DFT results

1. tetragonal Fe₄RhTi₅ (P4/mmm): GGA-PBEsol E_f -0.53 eV atom⁻¹
2. Hg2SiGeO6 (R-3): r²SCAN E_f -1.38 eV atom⁻¹
3. Nb2AsP (C2): PET-MAD-S 1.6+D3(BJ) (machine-learned potential) E_f -0.98 eV atom⁻¹
4. Ag2Cu7 (R-3): LDA (remark: doubtful: it includes the strain energy of another functional's geometry) E_f 0.09 eV atom⁻¹
5. FrRbK2BrCl3 (Pm): MS1 E_f -2.02 eV atom⁻¹
6. triclinic Co₂Hf₄SbSn (P1̄): HSE (remark: doubtful: it includes the strain energy of another functional's geometry) E_f -0.34 eV atom⁻¹
7. monoclinic C₆Nb₂Sc₃Ta (C2/m): GGA-PBEsol E_f -0.72 eV atom⁻¹
8. tetragonal GeNiZr₄ (I422): MS1 (remark: doubtful: it includes the strain energy of another functional's geometry) E_f -0.53 eV atom⁻¹
9. cubic AlIrMnNb (F4̄3m): PET-OMat-S (machine-learned potential) E_f -0.54 eV atom⁻¹
10. triclinic CoPd₂Sb₈ (P1̄): GGA-PBEsol E_f -0.16 eV atom⁻¹
11. Ca4GeTe3S2 (P1): r²SCAN E_f -1.65 eV atom⁻¹
12. AuSn4 (I41/a): LDA E_f -0.04 eV atom⁻¹; vs measured: AuSn4 (phase not stated): formation enthalpy -9.25 kcal/mol, or -0.0802 eV/atom (298.15 K)